Simulation summary

missing nitrogen atom with 2 added fluorine atoms near the interface of Si3N4 with the polar faces of GaN, 1.2 Å into the amorphous Si3N4 from interface 1, the Ga face, (0001), of GaN against Si3N4 / r2SCAN meta-GGA (remark: one site in one model; shallow levels aren't counted) / charge state stable throughout the band gap of GaN: 1 e
three-N-backbonded Ga dangling bond plus OH near the interface between SiO2 and the polar faces of GaN, 0.6 Å into the GaN from interface 1, the Ga face, (0001), of GaN against SiO2 / HSE06 hybrid DFT (remark: one site in one model; shallow levels aren't counted; a lower structure may be missing; the passivant also bonds to other atoms) / charge state stable throughout the band gap of GaN: 0.00 e
O vacancy close to the GaN(0001)/HfO2 interface, 3.7 Å into the amorphous HfO2 from interface 1, the Ga face, (0001), of GaN against HfO2, at a site bonded to 3 Hf / HISS (remark: one site in one model; shallow levels aren't counted; includes a wider rearrangement of the stack; a lower structure may be missing) / charge state stable throughout the band gap of GaN: 2 e
O_N near the Al2O3/GaN(0001) interface, 6.2 Å into the GaN from interface 2, the N face, (000-1), of GaN against Al2O3 / HSE06 hybrid DFT (remark: one site in one model; shallow levels aren't counted) / charge state stable throughout the band gap of GaN: 1 e
an N vacancy near the interface of pseudomorphic Al0.5Ga0.5N on GaN(0001), 1.6 Å into the GaN from interface 1, the Ga face, (0001), of GaN against Al0.5Ga0.5N, at a site bonded to 4 Ga / r2SCAN meta-GGA (remark: one site in one model; shallow levels aren't counted) / charge state stable throughout the band gap of GaN: 1 e